Relaxed structures from a DFT study of Fe on Si's site at the Si core of the basal 30° Shockley partial in SiC (P63mc)

They can include metastable forms and reference structures, such as a clean host or a free molecule. Learned potentials proposed many of the starting structures, and made any amorphous part.

The defect in the perfect supercell (C448FeSi447, charge -2, net moment 4 μB), relaxed in r2SCAN:
896
Lattice="18.6574 -20.1532 -1.5388 18.6574 20.1532 1.5388 0 0 12.3107" pbc="T T T"
Si 17.775 -17.638 0
C 17.768 -15.733 0
Si 15.994 -15.118 0
Si 21.323 -15.119 0
C 15.991 -13.225 0
C 21.323 -13.224 0
Si 14.216 -12.597 0
Si 19.546 -12.598 0
Si 24.876 -12.597 0
C 14.215 -10.701 0
C 19.546 -10.7 0
C 24.876 -10.7 0
Si 10.66 -10.078 0
Si 15.992 -10.079 0
Si 21.323 -10.079 0
Si 26.653 -10.078 0
C 10.662 -8.19 0
C 15.992 -8.188 0
C 21.322 -8.188 0
C 26.652 -8.189 0
Si 7.106 -7.556 0
Si 12.438 -7.558 0
Si 17.769 -7.559 0
Si 23.099 -7.558 0
Si 28.431 -7.558 0
C 7.114 -5.665 -0.001
C 12.441 -5.663 0
C 17.77 -5.663 0
C 23.099 -5.663 0
C 28.428 -5.664 0
Si 5.329 -5.033 0.004
Si 10.661 -5.04 0
Si 15.992 -5.04 0
Si 21.323 -5.04 0
Si 26.654 -5.04 0
Si 31.988 -5.038 0
C 10.667 -3.151 -0.001
C 15.994 -3.151 0
C 21.322 -3.151 0
C 26.65 -3.151 0
C 31.977 -3.151 0
C 5.359 -3.148 -0.015
Si 3.555 -2.529 0.019
Si 8.885 -2.521 -0.001
Si 14.216 -2.52 0
Si 19.546 -2.52 0
Si 24.876 -2.52 0
Si 30.209 -2.521 0.001
C 3.562 -0.623 0.001
C 8.888 -0.625 0
C 14.217 -0.625 0
C 19.546 -0.625 0
C 24.875 -0.625 0
C 30.205 -0.625 0
C 35.541 -0.625 -0.001
Si 0.02 -0.003 0.02
Si 5.324 -0.006 0.001
Si 10.66 -0.003 0
Si 15.992 -0.002 0
Si 21.323 -0.001 0
Si 26.654 -0.002 0
Si 31.989 -0.005 0.001
C 18.585 16.953 1.435
Si 20.431 -17.638 1.535
C 15.103 -15.739 1.539
C 20.435 -15.733 1.54
Si 18.657 -15.119 1.54
C 13.326 -13.227 1.539
C 18.657 -13.224 1.539
C 23.989 -13.224 1.54
Si 16.881 -12.597 1.539
Si 22.211 -12.597 1.539
C 11.55 -10.702 1.539
C 16.88 -10.7 1.539
C 22.211 -10.7 1.539
Si 13.326 -10.078 1.539
Si 18.657 -10.079 1.539
Si 23.988 -10.078 1.539
C 7.997 -8.191 1.539
C 13.327 -8.189 1.539
C 18.657 -8.188 1.539
C 23.987 -8.188 1.539
C 29.317 -8.19 1.539
Si 9.771 -7.557 1.539
Si 15.103 -7.558 1.539
Si 20.434 -7.559 1.539
Si 25.765 -7.558 1.539
C 9.777 -5.664 1.539
C 15.105 -5.663 1.539
C 20.434 -5.663 1.539
C 25.763 -5.663 1.539
C 31.093 -5.664 1.539
Si 7.995 -5.039 1.539
Si 13.327 -5.04 1.539
Si 18.657 -5.04 1.539
Si 23.988 -5.04 1.539
Si 29.321 -5.039 1.539
C 8.005 -3.151 1.539
C 13.33 -3.151 1.539
C 18.658 -3.151 1.539
C 23.986 -3.151 1.539
C 29.314 -3.151 1.539
Si 6.218 -2.523 1.539
Si 11.55 -2.521 1.539
Si 16.881 -2.52 1.539
Si 22.211 -2.52 1.539
Si 27.542 -2.52 1.539
Si 32.882 -2.523 1.539
C 6.224 -0.624 1.539
C 11.552 -0.625 1.539
C 16.881 -0.625 1.539
C 22.21 -0.625 1.539
C 27.54 -0.625 1.539
C 32.872 -0.625 1.539
C 0.901 -0.482 1.539
Si 2.65 0.007 1.539
Si 7.992 -0.004 1.539
Si 13.326 -0.002 1.539
Si 18.657 -0.001 1.539
Si 23.988 -0.001 1.539
Si 29.321 -0.003 1.539
Si 34.664 -0.013 1.539
C 2.684 1.914 1.539
C 7.999 1.888 1.539
C 13.328 1.887 1.539
C 18.658 1.886 1.539
C 23.988 1.887 1.539
C 29.318 1.887 1.539
C 34.65 1.887 1.539
Si 4.444 2.525 1.539
Si 9.771 2.517 1.539
Si 15.103 2.518 1.539
Si 20.434 2.519 1.539
Si 25.766 2.518 1.539
Si 31.099 2.516 1.539
C 4.45 4.424 1.539
C 9.774 4.413 1.539
C 15.104 4.412 1.539
C 20.434 4.412 1.539
C 25.765 4.413 1.539
C 31.095 4.413 1.539
Si 7.995 5.036 1.539
Si 13.326 5.037 1.539
Si 18.657 5.038 1.539
Si 23.988 5.038 1.539
Si 29.321 5.036 1.539
C 7.996 6.926 1.539
C 13.326 6.924 1.539
C 18.657 6.923 1.539
C 23.988 6.925 1.539
C 29.318 6.925 1.539
Si 11.55 7.557 1.539
Si 16.881 7.558 1.539
Si 22.211 7.559 1.539
Si 27.542 7.557 1.539
C 16.88 9.448 1.539
C 22.212 9.45 1.539
C 11.549 9.45 1.539
C 27.542 9.451 1.539
Si 13.327 10.077 1.539
Si 18.658 10.081 1.539
Si 23.987 10.078 1.538
C 13.325 11.962 1.539
C 18.656 11.96 1.538
C 23.991 11.959 1.537
Si 15.106 12.598 1.539
Si 20.433 12.609 1.541
C 15.101 14.488 1.538
C 20.433 14.49 1.54
Si 18.65 15.135 1.531
Si 16.895 17.622 1.529
C 18.649 -18.243 1.552
Si 17.769 -17.63 3.079
C 17.765 -15.73 3.083
Si 15.992 -15.117 3.079
Si 21.321 -15.119 3.077
C 15.99 -13.224 3.078
C 21.323 -13.225 3.078
Si 14.215 -12.597 3.078
Si 19.546 -12.597 3.078
Si 24.876 -12.597 3.078
C 14.215 -10.7 3.078
C 19.546 -10.7 3.078
C 24.876 -10.7 3.078
Si 10.66 -10.078 3.078
Si 15.992 -10.079 3.078
Si 21.323 -10.079 3.078
Si 26.653 -10.078 3.078
C 10.662 -8.19 3.078
C 15.992 -8.188 3.078
C 21.322 -8.188 3.078
C 26.652 -8.189 3.078
Si 7.106 -7.556 3.078
Si 12.438 -7.558 3.078
Si 17.769 -7.558 3.078
Si 23.099 -7.558 3.078
Si 28.431 -7.558 3.078
C 7.114 -5.665 3.079
C 12.441 -5.663 3.078
C 17.77 -5.663 3.078
C 23.099 -5.663 3.078
C 28.428 -5.664 3.078
Si 5.329 -5.033 3.074
Si 10.661 -5.04 3.078
Si 15.992 -5.04 3.078
Si 21.323 -5.04 3.078
Si 26.654 -5.04 3.078
Si 31.988 -5.038 3.078
C 10.667 -3.151 3.078
C 15.994 -3.151 3.078
C 21.322 -3.151 3.078
C 26.65 -3.151 3.078
C 31.977 -3.151 3.078
C 5.359 -3.148 3.092
Si 3.555 -2.529 3.058
Si 8.885 -2.521 3.078
Si 14.216 -2.52 3.078
Si 19.546 -2.52 3.078
Si 24.876 -2.52 3.078
Si 30.209 -2.521 3.078
C 3.562 -0.623 3.077
C 8.888 -0.625 3.078
C 14.217 -0.625 3.078
C 19.546 -0.625 3.078
C 24.875 -0.625 3.078
C 30.205 -0.625 3.078
C 35.541 -0.625 3.079
Si 0.02 -0.003 3.058
Si 5.324 -0.006 3.077
Si 10.66 -0.003 3.078
Si 15.992 -0.001 3.078
Si 21.323 -0.001 3.078
Si 26.654 -0.002 3.078
Si 31.989 -0.005 3.077
C 5.336 1.891 3.078
C 10.663 1.887 3.078
C 15.993 1.886 3.078
C 21.323 1.887 3.078
C 26.653 1.887 3.078
C 31.983 1.888 3.078
Si 7.106 2.517 3.078
Si 12.438 2.518 3.078
Si 17.769 2.519 3.078
Si 23.1 2.519 3.078
Si 28.432 2.517 3.078
Si 33.767 2.514 3.077
C 7.11 4.415 3.078
C 12.439 4.412 3.078
C 17.769 4.412 3.078
C 23.1 4.412 3.078
C 28.43 4.413 3.078
Si 5.331 5.037 3.078
Si 10.661 5.036 3.078
Si 15.992 5.038 3.078
Si 21.323 5.039 3.078
Si 26.654 5.037 3.078
Si 31.987 5.035 3.078
C 10.661 6.925 3.078
C 15.992 6.923 3.078
C 21.323 6.924 3.078
C 26.653 6.925 3.078
Si 8.884 7.556 3.078
Si 14.215 7.557 3.078
Si 19.546 7.559 3.078
Si 24.876 7.558 3.078
Si 30.208 7.556 3.078
C 14.214 9.449 3.078
C 19.546 9.449 3.078
C 24.877 9.45 3.078
C 8.884 9.452 3.078
Si 10.661 10.076 3.078
Si 15.993 10.079 3.078
Si 21.322 10.082 3.078
Si 26.652 10.077 3.078
C 15.99 11.96 3.078
C 21.324 11.962 3.078
Si 12.44 12.597 3.078
Si 17.77 12.606 3.078
Si 23.102 12.598 3.078
C 17.766 14.485 3.078
C 23.113 14.473 3.078
Si 16.001 15.121 3.078
Si 21.326 15.147 3.078
C 15.986 17.002 3.078
C 21.454 16.97 3.078
Fe 19.542 17.643 3.077
C 18.655 -18.264 4.617
Si 20.433 -17.641 4.614
C 15.101 -15.739 4.617
C 20.433 -15.738 4.616
Si 18.656 -15.117 4.618
C 13.326 -13.227 4.617
C 18.658 -13.224 4.618
C 23.988 -13.227 4.617
Si 16.881 -12.597 4.617
Si 22.211 -12.598 4.617
C 11.55 -10.702 4.617
C 16.881 -10.7 4.617
C 22.211 -10.7 4.617
Si 13.326 -10.078 4.617
Si 18.658 -10.079 4.617
Si 23.988 -10.078 4.617
C 7.998 -8.19 4.617
C 13.327 -8.189 4.617
C 18.657 -8.188 4.617
C 23.987 -8.188 4.617
C 29.317 -8.19 4.617
Si 9.772 -7.557 4.617
Si 15.103 -7.558 4.617
Si 20.434 -7.558 4.617
Si 25.765 -7.558 4.617
C 9.777 -5.664 4.618
C 15.105 -5.663 4.617
C 20.434 -5.663 4.617
C 25.763 -5.663 4.616
C 31.092 -5.664 4.617
Si 7.996 -5.038 4.617
Si 13.327 -5.04 4.617
Si 18.658 -5.04 4.617
Si 23.988 -5.04 4.616
Si 29.319 -5.039 4.617
C 8.009 -3.15 4.622
C 13.33 -3.151 4.617
C 18.658 -3.151 4.617
C 23.986 -3.151 4.616
C 29.313 -3.151 4.617
Si 6.226 -2.521 4.618
Si 11.551 -2.52 4.617
Si 16.881 -2.52 4.617
Si 22.211 -2.52 4.616
Si 27.541 -2.52 4.616
Si 32.867 -2.523 4.622
C 0.887 -0.627 4.616
C 6.225 -0.623 4.618
C 11.553 -0.625 4.617
C 16.881 -0.625 4.617
C 22.21 -0.625 4.617
C 27.539 -0.625 4.617
C 32.869 -0.625 4.618
Si 2.66 -0.013 4.606
Si 7.994 -0.003 4.617
Si 13.326 -0.002 4.617
Si 18.657 -0.001 4.617
Si 23.988 -0.001 4.616
Si 29.321 -0.003 4.616
Si 34.658 -0.008 4.61
C 2.665 1.888 4.615
C 7.999 1.888 4.617
C 13.328 1.887 4.617
C 18.658 1.886 4.617
C 23.988 1.887 4.616
C 29.317 1.887 4.617
C 34.647 1.89 4.619
Si 4.438 2.514 4.614
Si 9.772 2.517 4.617
Si 15.104 2.518 4.617
Si 20.435 2.519 4.617
Si 25.766 2.518 4.616
Si 31.099 2.516 4.616
C 4.443 4.415 4.616
C 9.774 4.413 4.617
C 15.104 4.412 4.617
C 20.434 4.412 4.617
C 25.765 4.413 4.617
C 31.095 4.413 4.617
Si 7.995 5.036 4.617
Si 13.326 5.037 4.617
Si 18.658 5.038 4.617
Si 23.988 5.038 4.617
Si 29.32 5.036 4.617
C 7.996 6.926 4.617
C 13.326 6.924 4.617
C 18.657 6.923 4.617
C 23.988 6.925 4.617
C 29.318 6.925 4.617
Si 11.55 7.557 4.617
Si 16.881 7.558 4.616
Si 22.211 7.559 4.616
Si 27.542 7.557 4.617
C 16.88 9.448 4.617
C 22.212 9.45 4.617
C 11.549 9.45 4.617
C 27.542 9.451 4.617
Si 13.327 10.077 4.617
Si 18.658 10.081 4.616
Si 23.987 10.078 4.617
C 13.325 11.962 4.617
C 18.656 11.96 4.618
C 23.991 11.959 4.619
Si 15.106 12.598 4.616
Si 20.433 12.609 4.614
C 15.101 14.488 4.617
C 20.433 14.49 4.615
Si 18.65 15.135 4.624
Si 16.895 17.622 4.626
C 18.585 16.954 4.72
Si 3.546 -2.522 6.148
Si 21.316 15.124 6.147
Si 19.526 17.62 6.134
Si 17.771 -17.64 6.155
C 17.768 -15.738 6.155
Si 15.993 -15.119 6.155
Si 21.32 -15.12 6.155
C 15.992 -13.226 6.155
C 21.323 -13.226 6.155
Si 14.216 -12.598 6.155
Si 19.546 -12.596 6.155
Si 24.876 -12.598 6.155
C 14.215 -10.701 6.155
C 19.546 -10.699 6.155
C 24.876 -10.701 6.155
Si 10.661 -10.077 6.156
Si 15.992 -10.079 6.155
Si 21.323 -10.078 6.155
Si 26.653 -10.078 6.155
C 10.663 -8.189 6.156
C 15.992 -8.188 6.155
C 21.322 -8.188 6.155
C 26.652 -8.189 6.155
Si 7.105 -7.555 6.155
Si 12.438 -7.558 6.156
Si 17.769 -7.559 6.155
Si 23.099 -7.558 6.155
Si 28.43 -7.558 6.155
C 7.109 -5.663 6.156
C 12.441 -5.663 6.156
C 17.77 -5.663 6.155
C 23.099 -5.663 6.155
C 28.426 -5.664 6.155
Si 5.326 -5.036 6.153
Si 10.662 -5.039 6.156
Si 15.993 -5.04 6.155
Si 21.323 -5.04 6.155
Si 26.653 -5.039 6.155
Si 31.983 -5.039 6.157
C 10.668 -3.151 6.157
C 15.994 -3.151 6.155
C 21.322 -3.151 6.155
C 26.649 -3.151 6.155
C 31.969 -3.151 6.16
C 5.335 -3.149 6.156
Si 8.888 -2.52 6.157
Si 14.217 -2.52 6.155
Si 19.546 -2.52 6.155
Si 24.875 -2.52 6.155
Si 30.203 -2.521 6.158
C 3.555 -0.624 6.155
C 8.889 -0.624 6.156
C 14.217 -0.625 6.155
C 19.546 -0.625 6.155
C 24.875 -0.625 6.155
C 30.203 -0.625 6.156
C 35.536 -0.626 6.156
Si 5.327 -0.005 6.154
Si 10.661 -0.002 6.156
Si 15.992 -0.001 6.155
Si 21.323 -0.001 6.155
Si 26.654 -0.002 6.155
Si 31.987 -0.004 6.155
C 5.331 1.888 6.155
C 10.664 1.887 6.156
C 15.993 1.886 6.155
C 21.323 1.887 6.155
C 26.652 1.887 6.155
C 31.982 1.888 6.156
Si 7.105 2.516 6.155
Si 12.438 2.518 6.156
Si 17.769 2.519 6.155
Si 23.1 2.519 6.155
Si 28.432 2.517 6.155
Si 33.763 2.515 6.155
C 7.108 4.413 6.155
C 12.439 4.412 6.156
C 17.769 4.412 6.155
C 23.1 4.412 6.155
C 28.43 4.413 6.155
Si 5.328 5.034 6.155
Si 10.661 5.036 6.156
Si 15.992 5.037 6.155
Si 21.323 5.038 6.155
Si 26.654 5.037 6.155
Si 31.985 5.035 6.156
C 10.661 6.925 6.156
C 15.992 6.923 6.155
C 21.323 6.924 6.155
C 26.653 6.925 6.155
Si 8.884 7.556 6.156
Si 14.215 7.557 6.155
Si 19.546 7.559 6.155
Si 24.876 7.558 6.156
Si 30.207 7.556 6.156
C 14.213 9.448 6.156
C 19.546 9.448 6.155
C 24.877 9.449 6.156
C 8.884 9.451 6.156
Si 10.662 10.076 6.155
Si 15.991 10.075 6.155
Si 21.322 10.081 6.155
Si 26.652 10.077 6.156
C 15.987 11.955 6.156
C 21.323 11.963 6.155
Si 12.439 12.596 6.155
Si 17.766 12.594 6.16
Si 23.097 12.601 6.154
C 17.758 14.464 6.167
C 23.101 14.49 6.154
Si 15.994 15.117 6.158
C 15.962 17.002 6.167
C 21.324 17.004 6.153
C 18.655 -18.264 7.694
Si 20.433 -17.641 7.697
C 15.101 -15.739 7.694
C 20.433 -15.738 7.694
Si 18.656 -15.117 7.693
C 13.326 -13.227 7.694
C 18.658 -13.224 7.693
C 23.988 -13.227 7.694
Si 16.881 -12.597 7.694
Si 22.211 -12.598 7.694
C 11.55 -10.702 7.694
C 16.881 -10.7 7.694
C 22.211 -10.7 7.694
Si 13.326 -10.078 7.694
Si 18.658 -10.079 7.694
Si 23.988 -10.078 7.694
C 7.997 -8.189 7.694
C 13.328 -8.189 7.694
C 18.657 -8.188 7.694
C 23.987 -8.188 7.694
C 29.316 -8.19 7.694
Si 9.772 -7.557 7.694
Si 15.104 -7.559 7.694
Si 20.434 -7.558 7.694
Si 25.765 -7.558 7.694
C 9.775 -5.663 7.694
C 15.106 -5.663 7.694
C 20.434 -5.663 7.694
C 25.763 -5.663 7.694
C 31.088 -5.665 7.694
Si 7.994 -5.038 7.694
Si 13.328 -5.04 7.694
Si 18.658 -5.04 7.694
Si 23.988 -5.04 7.694
Si 29.317 -5.039 7.694
C 13.332 -3.151 7.694
C 18.658 -3.151 7.694
C 23.986 -3.151 7.694
C 29.308 -3.151 7.694
C 8 -3.15 7.694
Si 6.215 -2.52 7.694
Si 11.553 -2.52 7.694
Si 16.881 -2.52 7.694
Si 22.211 -2.52 7.694
Si 27.538 -2.52 7.694
Si 32.871 -2.523 7.694
C 0.888 -0.624 7.694
C 6.222 -0.624 7.694
C 11.554 -0.625 7.694
C 16.881 -0.625 7.694
C 22.21 -0.625 7.694
C 27.538 -0.625 7.694
C 32.87 -0.626 7.694
Si 2.663 -0.008 7.694
Si 7.994 -0.003 7.694
Si 13.327 -0.002 7.694
Si 18.657 -0.001 7.694
Si 23.988 -0.001 7.694
Si 29.319 -0.002 7.694
Si 34.655 -0.007 7.694
C 2.665 1.888 7.694
C 7.997 1.888 7.694
C 13.329 1.887 7.694
C 18.658 1.886 7.694
C 23.988 1.887 7.694
C 29.317 1.888 7.694
C 34.648 1.888 7.694
Si 4.439 2.514 7.694
Si 9.771 2.517 7.694
Si 15.104 2.518 7.694
Si 20.435 2.519 7.694
Si 25.766 2.518 7.694
Si 31.097 2.516 7.694
C 4.442 4.414 7.694
C 9.774 4.413 7.694
C 15.104 4.412 7.694
C 20.435 4.412 7.694
C 25.765 4.413 7.694
C 31.094 4.414 7.694
Si 7.994 5.035 7.694
Si 13.327 5.037 7.694
Si 18.658 5.038 7.694
Si 23.988 5.038 7.694
Si 29.32 5.036 7.694
C 7.996 6.926 7.694
C 13.326 6.924 7.694
C 18.657 6.923 7.694
C 23.988 6.924 7.694
C 29.318 6.926 7.694
Si 11.55 7.557 7.694
Si 16.881 7.557 7.694
Si 22.211 7.559 7.694
Si 27.542 7.557 7.694
C 16.88 9.448 7.694
C 11.549 9.45 7.694
C 22.211 9.45 7.694
C 27.542 9.451 7.694
Si 13.327 10.076 7.694
Si 18.659 10.076 7.695
Si 23.987 10.079 7.694
C 13.324 11.961 7.695
C 18.658 11.955 7.697
C 23.988 11.964 7.694
Si 15.104 12.596 7.694
Si 20.433 12.601 7.693
C 15.095 14.486 7.696
C 20.433 14.489 7.693
Si 18.651 15.118 7.691
C 18.658 17.003 7.708
Si 16.881 17.626 7.691
Si 18.662 20.144 7.687
Si 17.769 -17.631 9.232
C 17.765 -15.73 9.228
Si 15.992 -15.117 9.232
Si 21.321 -15.119 9.234
C 15.99 -13.224 9.233
C 21.323 -13.225 9.232
Si 14.215 -12.597 9.233
Si 19.546 -12.597 9.233
Si 24.876 -12.597 9.233
C 14.215 -10.701 9.233
C 19.546 -10.7 9.233
C 24.876 -10.7 9.233
Si 10.661 -10.078 9.233
Si 15.992 -10.079 9.233
Si 21.323 -10.079 9.233
Si 26.653 -10.078 9.233
C 10.663 -8.189 9.233
C 15.992 -8.188 9.233
C 21.322 -8.188 9.233
C 26.652 -8.189 9.233
Si 7.105 -7.555 9.233
Si 12.438 -7.558 9.233
Si 17.769 -7.559 9.233
Si 23.099 -7.558 9.233
Si 28.43 -7.558 9.233
C 7.109 -5.663 9.233
C 12.441 -5.663 9.233
C 17.77 -5.663 9.233
C 23.099 -5.663 9.233
C 28.426 -5.664 9.234
Si 5.326 -5.036 9.235
Si 10.662 -5.039 9.233
Si 15.993 -5.04 9.233
Si 21.323 -5.04 9.233
Si 26.653 -5.04 9.233
Si 31.983 -5.039 9.232
C 10.668 -3.151 9.231
C 15.994 -3.151 9.233
C 21.322 -3.151 9.233
C 26.649 -3.151 9.234
C 31.969 -3.151 9.229
C 5.334 -3.149 9.232
Si 3.546 -2.522 9.241
Si 8.888 -2.52 9.231
Si 14.217 -2.52 9.233
Si 19.546 -2.52 9.233
Si 24.875 -2.52 9.233
Si 30.203 -2.521 9.231
C 3.555 -0.624 9.234
C 8.889 -0.624 9.232
C 14.217 -0.625 9.233
C 19.546 -0.625 9.233
C 24.875 -0.625 9.233
C 30.203 -0.625 9.233
C 35.536 -0.626 9.233
Si 5.327 -0.005 9.235
Si 10.661 -0.002 9.233
Si 15.992 -0.001 9.233
Si 21.323 -0.001 9.233
Si 26.654 -0.002 9.233
Si 31.987 -0.004 9.234
C 5.331 1.888 9.233
C 10.664 1.887 9.233
C 15.993 1.886 9.233
C 21.323 1.887 9.233
C 26.652 1.887 9.233
C 31.982 1.888 9.232
Si 7.105 2.516 9.233
Si 12.438 2.518 9.233
Si 17.769 2.519 9.233
Si 23.1 2.519 9.233
Si 28.432 2.517 9.233
Si 33.763 2.515 9.234
C 7.108 4.413 9.233
C 12.439 4.412 9.233
C 17.769 4.412 9.233
C 23.1 4.412 9.233
C 28.429 4.413 9.233
Si 5.328 5.034 9.234
Si 10.661 5.036 9.233
Si 15.992 5.037 9.233
Si 21.323 5.038 9.233
Si 26.654 5.037 9.233
Si 31.985 5.035 9.233
C 10.661 6.925 9.233
C 15.992 6.923 9.233
C 21.323 6.923 9.233
C 26.653 6.925 9.233
Si 8.884 7.556 9.233
Si 14.215 7.557 9.233
Si 19.546 7.557 9.233
Si 24.876 7.559 9.233
Si 30.207 7.556 9.233
C 14.214 9.449 9.233
C 19.547 9.446 9.233
C 8.883 9.451 9.233
C 24.877 9.451 9.233
Si 10.661 10.075 9.233
Si 15.993 10.077 9.233
Si 21.322 10.079 9.233
Si 26.652 10.077 9.233
C 15.99 11.96 9.233
C 21.323 11.963 9.233
Si 12.438 12.596 9.233
Si 17.77 12.597 9.233
Si 23.097 12.6 9.233
C 17.765 14.485 9.233
C 23.1 14.491 9.233
Si 15.991 15.114 9.233
Si 21.316 15.119 9.233
C 15.985 17 9.233
C 21.325 17.004 9.233
Si 19.539 17.628 9.233
C 18.649 -18.244 10.759
Si 20.431 -17.638 10.776
C 15.103 -15.739 10.772
C 20.435 -15.733 10.771
Si 18.657 -15.119 10.771
C 13.326 -13.227 10.772
C 18.657 -13.224 10.772
C 23.989 -13.224 10.771
Si 16.881 -12.597 10.772
Si 22.211 -12.597 10.772
C 11.55 -10.702 10.772
C 16.88 -10.7 10.772
C 22.211 -10.7 10.772
Si 13.326 -10.078 10.772
Si 18.657 -10.079 10.772
Si 23.988 -10.078 10.772
C 7.998 -8.19 10.771
C 13.327 -8.189 10.772
C 18.657 -8.188 10.772
C 23.987 -8.188 10.772
C 29.317 -8.19 10.772
Si 9.772 -7.557 10.772
Si 15.103 -7.558 10.772
Si 20.434 -7.559 10.772
Si 25.765 -7.558 10.772
C 9.777 -5.664 10.771
C 15.105 -5.663 10.772
C 20.434 -5.663 10.772
C 25.763 -5.663 10.772
C 31.092 -5.664 10.772
Si 7.996 -5.038 10.772
Si 13.327 -5.04 10.772
Si 18.658 -5.04 10.772
Si 23.988 -5.04 10.772
Si 29.319 -5.039 10.772
C 8.009 -3.15 10.766
C 13.33 -3.151 10.772
C 18.658 -3.151 10.772
C 23.986 -3.151 10.772
C 29.313 -3.151 10.772
Si 6.226 -2.521 10.77
Si 11.551 -2.52 10.771
Si 16.881 -2.52 10.772
Si 22.211 -2.52 10.772
Si 27.541 -2.52 10.772
Si 32.867 -2.523 10.766
C 0.887 -0.627 10.772
C 6.225 -0.623 10.77
C 11.553 -0.625 10.772
C 16.881 -0.625 10.772
C 22.21 -0.625 10.772
C 27.539 -0.625 10.772
C 32.869 -0.625 10.771
Si 2.66 -0.013 10.782
Si 7.994 -0.003 10.771
Si 13.326 -0.002 10.772
Si 18.657 -0.001 10.772
Si 23.988 -0.001 10.772
Si 29.321 -0.003 10.772
Si 34.658 -0.008 10.778
C 2.665 1.888 10.773
C 7.999 1.888 10.771
C 13.328 1.887 10.772
C 18.658 1.886 10.772
C 23.988 1.887 10.772
C 29.317 1.887 10.772
C 34.647 1.889 10.77
Si 4.438 2.514 10.774
Si 9.772 2.517 10.772
Si 15.104 2.518 10.772
Si 20.435 2.519 10.772
Si 25.766 2.518 10.772
Si 31.099 2.516 10.772
C 4.443 4.415 10.773
C 9.774 4.413 10.772
C 15.104 4.412 10.772
C 20.434 4.412 10.772
C 25.765 4.413 10.772
C 31.095 4.413 10.772
Si 7.995 5.035 10.772
Si 13.326 5.037 10.772
Si 18.658 5.038 10.772
Si 23.988 5.038 10.772
Si 29.32 5.036 10.772
C 7.996 6.926 10.772
C 13.326 6.924 10.772
C 18.657 6.923 10.772
C 23.988 6.924 10.772
C 29.318 6.925 10.772
Si 11.549 7.557 10.772
Si 16.881 7.557 10.772
Si 22.211 7.559 10.772
Si 27.542 7.557 10.772
C 16.88 9.448 10.772
C 11.548 9.45 10.772
C 22.211 9.45 10.772
C 27.542 9.451 10.772
Si 13.327 10.076 10.772
Si 18.659 10.076 10.771
Si 23.987 10.079 10.772
C 13.324 11.961 10.772
C 18.658 11.955 10.77
C 23.988 11.964 10.772
Si 15.104 12.596 10.772
Si 20.433 12.601 10.773
C 15.095 14.486 10.77
C 20.433 14.489 10.773
Si 18.651 15.118 10.775
C 18.658 17.003 10.758
Si 16.881 17.626 10.775
Si 18.662 20.144 10.779
C 5.336 1.891 12.311
C 10.663 1.887 12.311
C 15.993 1.886 12.311
C 21.323 1.887 12.311
C 26.653 1.887 12.311
C 31.983 1.888 12.311
Si 7.106 2.516 12.31
Si 12.438 2.518 12.311
Si 17.769 2.519 12.311
Si 23.1 2.519 12.311
Si 28.432 2.517 12.311
Si 33.767 2.514 12.312
C 7.11 4.415 12.31
C 12.439 4.412 12.311
C 17.769 4.412 12.311
C 23.1 4.412 12.311
C 28.43 4.413 12.311
Si 5.331 5.037 12.311
Si 10.661 5.036 12.311
Si 15.992 5.037 12.311
Si 21.323 5.038 12.311
Si 26.654 5.037 12.311
Si 31.987 5.035 12.311
C 10.661 6.925 12.311
C 15.992 6.923 12.311
C 21.323 6.924 12.311
C 26.653 6.925 12.311
Si 8.884 7.556 12.311
Si 14.215 7.557 12.311
Si 19.546 7.559 12.311
Si 24.876 7.558 12.31
Si 30.208 7.556 12.311
C 14.213 9.448 12.311
C 19.546 9.448 12.311
C 24.877 9.449 12.31
C 8.884 9.451 12.311
Si 10.661 10.076 12.311
Si 15.991 10.075 12.311
Si 21.322 10.081 12.311
Si 26.652 10.077 12.31
C 15.987 11.955 12.31
C 21.323 11.963 12.311
Si 12.439 12.596 12.311
Si 17.766 12.593 12.306
Si 23.097 12.601 12.312
C 17.758 14.465 12.299
C 23.101 14.49 12.312
Si 15.994 15.117 12.308
Si 21.316 15.124 12.319
C 15.963 17.002 12.299
C 21.324 17.004 12.313
Si 19.526 17.62 12.332
